{"formula": "PdPtNi2Si2", "sg": "P21/m, #11", "xc": "r2SCAN meta-GGA", "energy of formation [eV per atom]": -0.66}